| Formula | Space group | Case | Theory | Result |
|---|---|---|---|---|
| NaYAsBr | R3m, rhombohedral | under biaxial strain of +1% in the (0001) plane | DFT-LDA | energy difference ΔE with respect to the unstrained lattice 1.335 meV/atom; mean in-plane stress σ_∥ (positive = tensile) 0.836 GPa |
| wurtzite indium monophosphide | P63mc, hexagonal | -1.6% strain applied along the [1-100] axis | GGA-PBEsol | energy difference ΔE with respect to the unstrained lattice 1.782 meV/atom; uniaxial stress (tension positive) -1.402 GPa |
| Bi2FeAlO6 | R3, rhombohedral | applied [0001]–[11-20] shear of +3.38% | PET-OMat-S (machine-learned potential) | energy difference ΔE with respect to the unstrained lattice 2.150 meV/atom; tangential stress 1.669 GPa |
| orthorhombic lead hafnium oxide | Pbam, orthorhombic | -0.5% strain applied along the [010] axis | GGA-PBE | energy difference ΔE with respect to the unstrained lattice 0.264 meV/atom; uniaxial stress (tension positive) -1.039 GPa |
| Cd4HgTe5 | R3m, rhombohedral | under biaxial strain of +1.6% in the (0001) plane, other dimensions fixed | PET-OMat-S (machine-learned potential) | energy difference ΔE with respect to the unstrained lattice 4.607 meV/atom; mean in-plane stress σ_∥ (positive = tensile) 1.224 GPa |
| BaPbZr2O6 | Pmm2, orthorhombic | under biaxial strain of +3% in the (001) plane | GGA-PBE | energy difference ΔE with respect to the unstrained lattice 19.77 meV/atom; mean in-plane stress σ_∥ (positive = tensile) 7.019 GPa |
| WMoTe4 | - | 2D form, uniaxial ε = +2% along the shortest lattice translation | MACE-MPA-0 (machine-learned potential) | energy difference ΔE with respect to the unstrained lattice 2.523 meV/atom; uniaxial stress (tension positive) 1.083 N/m |
| MgCdHf2O6 | R3 | +1.12% shear strain between [0001] and [11-20] | GGA-PBE | energy difference ΔE with respect to the unstrained lattice 0.256 meV/atom; tangential stress 0.486 GPa |
| Hf3ZrO8 | P-42m | +0.8% biaxial strain in the (001) plane | CHGNet 0.3.0 (machine-learned potential) | energy difference ΔE with respect to the unstrained lattice 2.206 meV/atom; mean in-plane stress σ_∥ (positive = tensile) 3.835 GPa |
| CoNi3Si8 | Cmmm, orthorhombic | -3% strain applied along the [001] axis | GFN1-xTB (tight binding) | energy difference ΔE with respect to the unstrained lattice 1.302 meV/atom; uniaxial stress (tension positive) -0.562 GPa |
| NbCoTe2 | - | sheet, -2% biaxial strain in its plane | GGA-PBEsol | energy difference ΔE with respect to the unstrained lattice 8.884 meV/atom; average in-plane stress σ_2D (+ tensile, − compressive) -2.523 N/m |
| antifluorite dipotassium selenide | - | under biaxial strain of +3% in the (001) plane | SevenNet-0 (machine-learned potential) | energy difference ΔE with respect to the unstrained lattice 6.749 meV/atom; mean in-plane stress σ_∥ (positive = tensile) 0.917 GPa |
| BaAl2B2O7 | R32, rhombohedral | under biaxial strain of +3% in the (0001) plane | CHGNet 0.3.0 (machine-learned potential) | energy difference ΔE with respect to the unstrained lattice 9.056 meV/atom; mean in-plane stress σ_∥ (positive = tensile) 3.538 GPa |
| ferroelectric sodium nitrite | - | -1.6% strain applied along the [001] axis | BLYP+D3(BJ) | energy difference ΔE with respect to the unstrained lattice 0.864 meV/atom; uniaxial stress (tension positive) -1.414 GPa |
| Ti3Sn | Pm-3m, cubic | -0.75% strain applied along the [001] axis | SevenNet-l3i5 (machine-learned potential) | energy difference ΔE with respect to the unstrained lattice 0.119 meV/atom; uniaxial stress (tension positive) -0.274 GPa |
| KCaCO3F | P-6m2, hexagonal | under biaxial strain of -1% in the (0001) plane | r²SCAN | energy difference ΔE with respect to the unstrained lattice 1.641 meV/atom; mean in-plane stress σ_∥ (positive = tensile) -1.449 GPa |